Q: What does r2SCAN+rVV10 give for Cs2MgSnCl6 (space group Fm-3m, cubic)?
A: The formation energy is -2.02 eV/atom.

Q: What does r2SCAN, from the optical spectrum give for Sn2As12P7 (space group P-3, trigonal) (wavelength: 633, thickness: 10)?
A: The plasma energy of the free electrons is 2.40 eV.